Formula	Symmetry	System	Method	Result
Nb2Pd3	#71	under uniaxial strain of -3% in the [010] direction	DFT (PBEsol)	min. optical phonon freq. at Γ (imag. as negative) 97.87 1/cm
Na2AcLuTe4	#10	-	r2SCAN meta-GGA	min. optical phonon freq. at Γ (imag. as negative) 41.62 1/cm
NaAlSnTeSe3	P1	at 2 GPa	DFT (PBEsol)	min. optical phonon freq. at Γ (imag. as negative) 44.29 1/cm; ⟨ε∞⟩ 7.299; long-wavelength index of refraction (isotropic average) 2.702
BaLiSn	#194	-	HSE06 hybrid DFT	min. optical phonon freq. at Γ (imag. as negative) -28.05 1/cm
CsKSe	#131	-	r2SCAN meta-GGA	min. optical phonon freq. at Γ (imag. as negative) 45.48 1/cm
Cd3Zn2Te5	#44	-	Stillinger-Weber (force field)	min. optical phonon freq. at Γ (imag. as negative) 46.10 1/cm
YSc3In4	#139	-	DFT (PBEsol)	min. optical phonon freq. at Γ (imag. as negative) 37.56 1/cm
NiAs-type AlAs	-	under uniaxial strain of +2% in the [0001] direction	DFT-LDA	min. optical phonon freq. at Γ (imag. as negative) 150.6 1/cm